DFT results

formula; symmetry; system; theory; conduction band minimum below the vacuum level [eV]
Rb2AgCl7; C2/m; (100) surface, 10.0 Å film; LDA; 5.4
BiAlO3; Pnma; (100) surface, 5.4 Å film; r2SCAN; 2.0
BeCd2SeTe2(010) surface; No. 44; film thickness 8.5 Å; HSE06; 3.5
LaSbO4; I41/a; (001) surface, 8.7 Å film; PBEsol; 4.4